{"formula": "ordered In0.75Al0.25P", "sg": "I-42m, tetragonal", "xc": "r2SCAN+D4", "static dielectric constant": 11.6}
{"formula": "Mg3Zn3S5Se", "sg": "P3m1", "xc": "GGA-PBEsol", "static dielectric constant": 8.1}
{"formula": "Sn3Ca2O8", "sg": "C2/m, monoclinic", "case": "+2% uniaxial strain along [010]", "xc": "GGA-PBEsol", "static dielectric constant": 9.9}
{"formula": "Zn2NaKSb2", "sg": "P-3m1, trigonal", "xc": "SOGGA", "remark": "doubtful", "static dielectric constant": 19.0}
{"formula": "HfSnSi2O7", "sg": "C2, monoclinic", "xc": "GGA-PBEsol", "static dielectric constant": 24.8}
{"formula": "KInS", "sg": "P21/m", "case": "+1% biaxial strain in the (001) plane", "xc": "GGA-PBEsol", "remark": "doubtful", "static dielectric constant": 15.6}
{"formula": "Ti3ZrN4O2", "sg": "Amm2, orthorhombic", "xc": "GGA-PBEsol", "remark": "doubtful: it relaxed to a cell whose proportions differ from the given one's by over 8%", "static dielectric constant": 27.9}
{"formula": "Ca2Cs2PAs", "sg": "P4mm, tetragonal", "xc": "r²SCAN", "static dielectric constant": 11.4}